SiH$_{3}$I(ads) → SiH$_{3}$(ads) + I(ads) on CoSi(100) with mixed Co/Si termination by optB88-vdW//rev-vdW-DF2 (remark: the same calculation in rev-vdW-DF2 missed its lab check; it probably has a faster way to split) => activation energy (E$_{a}$) relative to the adsorbed reactant state 0.26 eV, E$_{TS}$ relative to the gas-phase reactant -1.69 eV